tetragonal Ga2BiSe4 (space group P4/nnc) was studied in r2SCAN, where its lattice constant a equals 7.872 Å and its length of lattice vector c equals 12.64 Å.